{"formula": "Mn diffusion along the coincidence interface of Cu(111) with two sheets of 2H-MoS2", "case": "matched at 19:12 surface cells, rotated by 6.6°, MoS2 strained by -0.2% and -0.2%", "xc": "rev-vdW-DF2", "remark": "the same calculation in r2SCAN missed its lab check; an idealized interface", "migration energy of the Mn–vacancy pair on Cu sites along [-101] [eV]": 0.85, "migration energy of the Mn–vacancy pair on Cu sites along [1-21] [eV]": 0.85, "activation energy for migration of the Mn interstitial or interstitialcy along [-101] [eV]": 1.18, "activation energy for migration of the Mn interstitial or interstitialcy along [1-21] [eV]": 1.18}